DFT results

compound & functional & remark & result \\
\hline
a-Se-As-Si (22 at.% As and 16 at.% Si, balance Se) & r²SCAN+rVV10 & a learned potential made the glass & harmonic c$_V$ at 100 K 0.224 J/g·K; harmonic c$_V$ at 150 K 0.273 J/g·K; harmonic c$_V$ at 200 K 0.301 J/g·K; harmonic c$_V$ at 250 K 0.317 J/g·K; harmonic c$_V$ at 300 K 0.328 J/g·K; harmonic c$_V$ at 400 K 0.339 J/g·K \\
a-SiC$_{0.351}$ (density 2.487 g/cm³) & r²SCAN+rVV10 & a learned potential made the glass & harmonic c$_V$ at 500 K 0.906 J/g·K; harmonic c$_V$ at 600 K 0.944 J/g·K \\
a-Se-Ge-Sb (25 at.% Ge and 15 at.% Sb, balance Se) & r²SCAN+rVV10 & a learned potential made the glass & harmonic c$_V$ at 500 K 0.292 J/g·K; harmonic c$_V$ at 600 K 0.294 J/g·K \\
amorphous zinc gallium tin oxide (Ga/(Zn+Ga+Sn) = 0.39, Sn/(Zn+Ga+Sn) = 0.08) & r²SCAN+rVV10 & a learned potential made the glass & harmonic c$_V$ at 500 K 0.557 J/g·K; harmonic c$_V$ at 600 K 0.574 J/g·K \\
a-HfLuON (24.6 at.% Hf, 16.4 at.% Lu, 29.5 at.% O and 29.5 at.% N) & r²SCAN+rVV10 & a learned potential made the glass & harmonic c$_V$ at 100 K 0.112 J/g·K; harmonic c$_V$ at 150 K 0.157 J/g·K; harmonic c$_V$ at 200 K 0.192 J/g·K; harmonic c$_V$ at 250 K 0.219 J/g·K; harmonic c$_V$ at 300 K 0.238 J/g·K; harmonic c$_V$ at 400 K 0.262 J/g·K \\
a-Si-Zn-O (cation ratio Si:Zn = 82:18) & r²SCAN+rVV10 & a learned potential made the glass & harmonic c$_V$ at 500 K 0.876 J/g·K; harmonic c$_V$ at 600 K 0.931 J/g·K \\
amorphous zinc zirconium gallium oxide (Zr/(Zn+Zr+Ga) = 0.28, Ga/(Zn+Zr+Ga) = 0.07) & r²SCAN+rVV10 & a learned potential made the glass & harmonic c$_V$ at 100 K 0.220 J/g·K; harmonic c$_V$ at 150 K 0.319 J/g·K; harmonic c$_V$ at 200 K 0.394 J/g·K; harmonic c$_V$ at 250 K 0.447 J/g·K; harmonic c$_V$ at 300 K 0.486 J/g·K; harmonic c$_V$ at 400 K 0.533 J/g·K \\
amorphous silicon boron lithium oxide (B/(Si+B+Li) = 0.26, Li/(Si+B+Li) = 0.12) & r²SCAN+rVV10 & a learned potential made the glass & harmonic c$_V$ at 500 K 1.07 J/g·K; harmonic c$_V$ at 600 K 1.14 J/g·K \\
amorphous Fe66Zr18B16 & DFT-r2SCAN & a learned potential made the glass & harmonic c$_V$ at 500 K 0.432 J/g·K; harmonic c$_V$ at 600 K 0.439 J/g·K \\
amorphous In65Zn35 oxide & r²SCAN+rVV10 & a learned potential made the glass & harmonic c$_V$ at 100 K 0.184 J/g·K; harmonic c$_V$ at 150 K 0.263 J/g·K; harmonic c$_V$ at 200 K 0.322 J/g·K; harmonic c$_V$ at 250 K 0.364 J/g·K; harmonic c$_V$ at 300 K 0.393 J/g·K; harmonic c$_V$ at 400 K 0.429 J/g·K \\
amorphous strontium aluminum silicon oxide (Al/(Sr+Al+Si) = 0.3, Si/(Sr+Al+Si) = 0.3) & r²SCAN+rVV10 & a learned potential made the glass & harmonic c$_V$ at 500 K 0.693 J/g·K; harmonic c$_V$ at 600 K 0.725 J/g·K \\
a-ITZO (Zn:Sn:In = 42:37:21) & r²SCAN+rVV10 & a learned potential made the glass & harmonic c$_V$ at 500 K 0.470 J/g·K; harmonic c$_V$ at 600 K 0.484 J/g·K \\
amorphous Co-B-Ti alloy (13 at.% B and 10 at.% Ti, balance Co) & DFT-r2SCAN & a learned potential made the glass & harmonic c$_V$ at 100 K 0.237 J/g·K; harmonic c$_V$ at 150 K 0.327 J/g·K; harmonic c$_V$ at 200 K 0.378 J/g·K; harmonic c$_V$ at 250 K 0.408 J/g·K; harmonic c$_V$ at 300 K 0.428 J/g·K; harmonic c$_V$ at 400 K 0.450 J/g·K \\
amorphous Co-Fe-Si-Nb alloy (21 at.% Fe, 17 at.% Si and 12 at.% Nb, balance Co) & DFT-r2SCAN & a learned potential made the glass & harmonic c$_V$ at 500 K 0.421 J/g·K; harmonic c$_V$ at 600 K 0.426 J/g·K \\
a-SiC$_{2.909}$N$_{0.636}$ (density 2.626 g/cm³) & r²SCAN+rVV10 & a learned potential made the glass & harmonic c$_V$ at 100 K 0.152 J/g·K; harmonic c$_V$ at 150 K 0.308 J/g·K; harmonic c$_V$ at 200 K 0.465 J/g·K; harmonic c$_V$ at 250 K 0.611 J/g·K; harmonic c$_V$ at 300 K 0.740 J/g·K; harmonic c$_V$ at 400 K 0.948 J/g·K \\
amorphous aluminum zirconium silicon oxide (Zr/(Al+Zr+Si) = 0.24, Si/(Al+Zr+Si) = 0.11) & r²SCAN+rVV10 & a learned potential made the glass & harmonic c$_V$ at 500 K 0.808 J/g·K; harmonic c$_V$ at 600 K 0.848 J/g·K \\